Computed values

Formula	Space group	Theory	Density [g/cm³]	Energy above competing phases [meV/atom]	Cohesive energy [eV/atom]	States at Fermi level [per eV per atom]
Zr3Fe	Cmcm, orthorhombic	DFT-PBE	6.85	-15	6.00	1.10